Formula  Case  Method  Remark  log10 of the equilibrium fractional coverage of the molecular (non-dissociated) precursor state at 250 °C, ignoring its reactions
bare tungsten(110)  bis(tert-butylimido)bis(dimethylamido)molybdenum adsorbed on a full inhibitor layer of trimethoxy(propyl)silane (bound by Si(nPr)(OMe)3 → SiC5H13O2* + CH2O* + ½ H2; 2.0 per nm²), less one molecule per cell,, at a gas pressure of 10 Pa, in a 1.48 nm² simulation cell  transition-state theory on r2SCAN+rVV10  not checked against measurements; the reference layer relaxed to a lower form; with estimated vibrations  -0.2